At the RPA@r2SCAN level, ZnIn2SiO6 [R3] shows an enthalpy of formation of -2.10 eV per atom.

At the DFT-PBEsol level, BeCdSn2Sb4 [I-4] shows an enthalpy of formation of 0.03 eV per atom.

According to r2SCAN-L, Zr6PdSb [Pm-3] has a computed VBM–CBM gap of 0.00 eV.

At the hybrid DFT (HSE06) level, Sr2SiO4 (distrontium silicate) [P21/m] shows a computed smallest valence-to-conduction band gap at the same k-point of 6.167 eV, a VRH shear modulus G of 25.25 GPa, an E_VRH of 67.11 GPa, an isotropic Poisson ratio (VRH) of 0.329, a longitudinal acoustic velocity (polycrystalline average) of 4.828 km s⁻¹ and a polycrystalline shear wave velocity of 2.438 km s⁻¹.